Simulation summary

tetragonal Zr2Ba3O7 [#139] / DFT-r2SCAN / strain ε of the best symmetry-retaining coincidence lattice with Ge(001) 4.6 % / area of the smallest cell lattice-matched to germanium (001) to within 2% 145 Å² / lattice mismatch strain with Ge(001) for the best simple match that retains symmetry 4.6 % / lattice mismatch strain with Ge(001) at the best simple match 4.6 %
Fe5Ni6Ge [P4/mmm] / DFT-r2SCAN / strain ε of the best symmetry-retaining coincidence lattice with Ge(001) 12.1 % / area of the smallest cell lattice-matched to germanium (001) to within 2% 64 Å² / lattice mismatch strain with Ge(001) for the best simple match that retains symmetry 12.1 % / lattice mismatch strain with Ge(001) at the best simple match 12.1 %
BGO (Bi4Ge3O12) / DFT-r2SCAN / strain ε of the best symmetry-retaining coincidence lattice with Ge(001) 23.9 % / lattice mismatch strain with Ge(001) for the best simple match that retains symmetry 23.9 % / lattice mismatch strain with Ge(001) at the best simple match 17.3 %